DFT results

## orthorhombic Re2RuSiV2 in Cmmm, No. 65
GGA-PBEsol results
calculated density: 12.68 g/cc
density of states at the Fermi level: 0.34 per eV per atom

## hexagonal ClLa in P63/mmc, No. 194
PBEsol with the coupling to phonons results
linear specific heat coefficient: 2.91 mJ/(mol K²)

## monoclinic I4Pt in C2/c, No. 15
HSE results
theoretical E_gap: 0.90 eV

## tetragonal C2Ge5Y8 in I-4, No. 82
r²SCAN results
total magnetic moment per atom: 0.00 μB/atom

## ZnGa2TiN4 in Pc
r²SCAN results
cell volume per atom: 11.7 Å³/atom

## trigonal Ga3Tm2Zn in P3m1, No. 156
r²SCAN results
cell volume per atom: 19.1 Å³/atom

## Rb2Ti2O5 in C2/m
PBEsol, on the structure from HSE06, of the electrons alone, at long wavelengths results
refractive index calculated with the PBEsol functional: 1.897
PBEsol-calculated refractive-index anisotropy Δn: 0.116

## hexagonal BaIn2Mg3 in P6/mmm, No. 191, wavelength: 250, thickness: 10
PBEsol, for the best-conducting or the mean polarisation results
lowest plasmon energy for the most conductive or the average polarisation: 9.66 eV

## inverse perovskite InNSc3
r²SCAN results
calculated density: 4.94 g/cc
decomposition energy (negative if stable): -112 meV per atom
density of states at the Fermi level: 0.47 per eV per atom

## rhombohedral GaO3Sc in R3m, No. 160
r²SCAN results
calculated density: 4.91 g/cc
decomposition energy (negative if stable): 35 meV per atom
energy of cohesion: 6.02 eV atom⁻¹

## hexagonal AlNiYb in P-62m, No. 189
r²SCAN results
calculated density: 8.18 g/cc
decomposition energy (negative if stable): 33 meV per atom
energy of cohesion: 3.90 eV atom⁻¹
density of states at the Fermi level: 1.10 per eV per atom

## tetragonal AuCsI3 perovskite
r2SCAN+rVV10 with independent particles and HSE06's gap, where absorption reaches 1 per μm results
remark: by direct transitions alone, 0.03 eV above the indirect gap
photon energy at which the absorption coefficient reaches 1 μm⁻¹: 0.80 eV

## Sr2Sb2O2Se3 in C2/m
r²SCAN results
ΔE_f: -1.68 eV atom⁻¹

## BaS in P63/mmc
r2SCAN, averaged at 300 K results
average hole effective mass: 0.91 m_0

## orthorhombic K2MoSe4 in Pnma, No. 62
r²SCAN results
high-frequency relative permittivity: 5.81

## hexagonal BC7Ca in P-6m2, No. 187
GGA-PBEsol results
total magnetic moment per atom: 0.00 μB/atom

## cubic GeNb12Sb2Sn in Fm-3, No. 202
r²SCAN results
calculated density: 8.86 g/cc
decomposition energy (negative if stable): 14 meV per atom
energy of cohesion: 5.91 eV atom⁻¹
density of states at the Fermi level: 0.96 per eV per atom

## monoclinic BaPd2S4 in P21/m, No. 11
r2SCAN+rVV10 results
cell volume per atom: 22.0 Å³/atom

## KLiO in Cmce
r2SCAN+rVV10 results
ΔE_f: -1.60 eV atom⁻¹

## HfMnB4 in P6/mmm
r²SCAN results
calculated density: 8.64 g/cc
decomposition energy (negative if stable): 30 meV per atom
energy of cohesion: 6.40 eV atom⁻¹
density of states at the Fermi level: 0.12 per eV per atom

## cubic Cl4K3Na in Pm-3m, No. 221
r²SCAN results
ΔE_f: -2.17 eV atom⁻¹

## monoclinic Br2I4W in C2/m, No. 12
rev-vdW-DF2 results
total magnetic moment per atom: 0.00 μB/atom

## rhombohedral LiNaO6SnTe in R3, No. 146
HSE results
total magnetic moment per atom: 0.00 μB/atom

## RbInSe2 in I4/mcm
HSE results
theoretical E_gap: 2.71 eV

## tetragonal FeIrRh4 in P4/mmm, No. 123
r2SCAN, from the Fermi surface results
⟨ω_p⟩: 5.35 eV

## NaSbP2S6 in P21
G0W0 with spin-orbit coupling results
theoretical E_gap: 3.41 eV

## NaBiSn2Te4 in C2/m
HSE06 with spin-orbit coupling results
HSE06+SOC band gap: 0.00 eV

## hexagonal HfRh6Si4 in P-6m2, No. 187
r²SCAN results
cell volume per atom: 14.0 Å³/atom

## LiPdH in P4/mmm
vdW-DF-cx results
total magnetic moment per atom: 0.00 μB/atom

## CsAuSe4 in C2/m
r2SCAN+rVV10 results
ΔE_f: -0.46 eV atom⁻¹

## trigonal AlCaSi3 in P3m1, No. 156
r2SCAN, for the best-conducting or the mean polarisation results
remark: above a zero of ε1 at 1.44 eV that is too damped to count
lowest plasmon energy for the most conductive or the average polarisation: 15.07 eV

## triclinic BH5Li3P in P1, No. 1
r2SCAN+rVV10 results
total magnetic moment per atom: 0.00 μB/atom